Computed values

ordered Sn0.25Si0.25Ge0.5 (R3m, No. 160), (0001) in-plane biaxial strain of +3% | GFN1-xTB (tight binding) | volume 26.4 Å^3/atom